Computed values

DFT (LDA) predicts that 2H-GaAs has an electron effective mass of 0.03 m_e. Experimentally, GaAs (F-43m) has an electron mass of 0.065 m_e (Gamma valley).
DFT-PBEsol predicts that BaRhO₆Cl (P312, #149) (remark: doubtful: two programs disagree under PBEsol) has an electron effective mass of 2.16 m_e.